Computed values

ScBO3(10-14) on top of HfGeO4(001) by r2SCAN+rVV10 with HSE06 band edges → valence offset (film less substrate) 0.31 eV, conduction offset (film less substrate) 0.39 eV